DFT results

1. Cs₆HBr₅ in #12: r2SCAN+rVV10 volume 44.8 Å³/atom
2. FeNiPt6 in P4/mmm: r2SCAN colour CIELAB (L*) 87, colour CIELAB (a*) -1, colour CIELAB (b*) 0.00, colour CIELAB (C*) 1
3. Ti₃CuGa₂ in #65: r2SCAN mean Bader basin volume (Ti) 11.7 Å³, mean Bader basin volume (Cu) 17.2 Å³, mean Bader basin volume (Ga) 19.5 Å³
4. CeAuGe in #194: r2SCAN states at the Fermi level per eV per atom of its element (Ce 5d) 0.34, states at the Fermi level per eV per atom of its element (Ce 4f) 0.11, states at the Fermi level per eV per atom of its element (Au 5d) 0.020, states at the Fermi level per eV per atom of its element (Ge 4s) 0.003, states at the Fermi level per eV per atom of its element (Ge 4p) 0.060